Simulation summary

When the (001) surface of CaSe2O5 (C2/c) (8.0 Å film) is calculated with HSE06 hybrid DFT, the mean distance to the nearest neighbour is 1.750 Å, the distance between the film's outermost nuclei is 7.095 Å and the shortest distance between two atoms is 1.638 Å.
When sulfur substituting for tellurium (5-fold site) in a sheet of InSbTe2 (1 out of 16) is calculated with GGA-PBEsol, the lattice constant a is 4.416 Å, the lattice constant b is 4.399 Å, the height between the outermost atoms is 9.294 Å, the mean distance from the doped site to its 5 nearest neighbours is 2.874 Å and the change in area per atom is -0.727 %.
When Ti2CoPd (Cmmm) is calculated with HSE06 hybrid DFT, the volume is 14.0 Å³/atom.
We ran rVV10 on a freestanding sheet of monoclinic ordered Hf0.6Zr0.4Se2 (#12) (1-layer-thick film) and found that its ionization energy is 5.70 eV.
We ran HSE06 hybrid DFT on the (100) facet of tetragonal ordered InP0.8As0.2 (#82) (9.3 Å thin film) and found that its electron affinity is 3.26 eV.
We ran HSE06 hybrid DFT on In6Ga2P3As5 (P1) and found that its calculated widest gap near the Fermi level is 0.800 eV and its calculated gap between filled and empty levels is 0.800 eV.
We ran HSE06 hybrid DFT on lanthanum substituting for niobium in beta-niobium subcarbide (#162) (1 out of 18) and found that its substitution energy is 4.03 eV.
When tetragonal Y2PtGa8 (#123) is calculated with DFT-LDA, the density of states within about 0.4 eV of the Fermi level is 0.354 states/eV per atom.